Computed values

Task: estimate the r2SCAN meta-GGA result for C on the Si site (C_Si) in α-quartz SiO2 in P3_221, trigonal (charge state 0) (remark: such values missed their lab check; the frozen core may make Si's shifts 10 to 20% too large).
Answer: initial-state ΔBE(Si 2p) vs. defect-free crystal (single atom at r = 2.8 Å from defect center) 0.31 eV and initial-state Si 2p core-level shift (CLS) in binding energy vs. pristine bulk, mean over 3 atoms 2.9 Å from the defect centre 0.29 eV